Computed values

Q: What does PBEsol on HSE06 geometries give for the antimony-silicon pair ($\mathrm{Sb_{Si}}$–$\mathrm{Si_{i}}$) in diamond cubic Si (space group Fd$\bar{3}$m) (charge 0, spin 1/2, about Cs symmetry, nucleus: Sb with 2 Si at 2.45 to 2.47 Å, part of the defect and with the most spin) (remark: the isotropic part lacks core polarization; in a test radical the isotropic part was over 25% off the all-electron value)?
A: The A$_{iso}$(¹²¹Sb) is -27.7 MHz and the anisotropic ¹²¹Sb hyperfine constant b (A∥ = a + 2b) is 251 MHz.